Formula & Space group & Theory & Result \\
\hline
Al$_{2}$CuPd$_{9}$ & #123 & r2SCAN & ρλ product along the least favorable axis 11.4 ×10⁻¹⁶ Ω m² \\
NiFeAs & #6 & r2SCAN & ρλ product along the least favorable axis 89.1 ×10⁻¹⁶ Ω m² \\
Zn$_{5}$Au$_{4}$Ag$_{2}$ & #12 & r2SCAN & ρλ product along the least favorable axis 13.9 ×10⁻¹⁶ Ω m² \\
Ir$_{2}$LaSrGe$_{4}$ & #38 & r2SCAN & ρλ product along the least favorable axis 42.6 ×10⁻¹⁶ Ω m² \\
La2PdSn4 & Amm2 & r2SCAN & ρλ product along the least favorable axis 42.9 ×10⁻¹⁶ Ω m² \\
GaIn$_{2}$Ir$_{2}$ & #72 & r2SCAN & ρλ product along the least favorable axis 33.4 ×10⁻¹⁶ Ω m² \\
Nb4NiBi2 & I4/mcm & r2SCAN & ρλ product along the least favorable axis 27.9 ×10⁻¹⁶ Ω m² \\
Au$_{3}$Pd$_{4}$Ge & #139 & r2SCAN & ρλ product along the least favorable axis 12.8 ×10⁻¹⁶ Ω m² \\
Sc2ZrZn2 & Cmcm & r2SCAN & ρλ product along the least favorable axis 40.8 ×10⁻¹⁶ Ω m²; degree of transport spin polarisation 8 % \\
Zn$_{8}$Sc$_{3}$Y & #156 & r2SCAN & ρλ product along the least favorable axis 21.6 ×10⁻¹⁶ Ω m² \\
IrNi$_{3}$Hf$_{4}$ & #6 & r2SCAN & ρλ product along the least favorable axis 18.9 ×10⁻¹⁶ Ω m² \\
Al$_{2}$Hg$_{2}$Ac & #129 & r2SCAN & ρλ product along the least favorable axis 27.7 ×10⁻¹⁶ Ω m² \\